{"formula": "VCsOBr4", "sg": "No. 5", "xc": "N12-SX", "calculated VBM–CBM gap [eV]": 1.9}
{"formula": "Ga2TeS", "sg": "No. 160", "case": "under 1 GPa pressure", "xc": "MN12-SX", "calculated min. direct gap [eV]": 1.329}
{"formula": "Zn4Cu6VTa", "sg": "No. 139", "case": "under 20 GPa pressure", "xc": "BLYP", "calculated VBM–CBM gap [eV]": 0.0}
{"formula": "beta-tungsten monoboride", "sg": "No. 63", "case": "under uniaxial strain of +0.5% in the [001] direction", "xc": "HSE", "remark": "without LO-TO splitting", "highest phonon wavenumber at q = 0 (without LO–TO splitting) [1/cm]": 659}